Simulation summary

When NiPt₂Cr (I4̄m2) is calculated with SevenNet-l3i5 (machine-learned potential), the heat of formation is -0.20 eV per atom. When AlCu₂Mo (P4/mmm) is calculated with RPA@r²SCAN, the heat of formation is 0.00 eV per atom.